| compound | system | theory | remark | E_seg relative to the film center (negative favors segregation) [eV per N] |
|---|---|---|---|---|
| wurtzite ZnO (10-10) slab model (space group P63mc, 6 cation layers, no substrate) | 2×1, bare film, 2 substitutional N on O sites and 1 O vacancy in each 34 Å² cell, dopants in the surface-most cation layer | PBEsol on r²SCAN+rVV10 geometries | the same calculation in r2SCAN+rVV10 missed its lab check; unsure, as the film's gap is nearly or fully closed in r2SCAN+rVV10 with the dopants in the middle | -0.719 |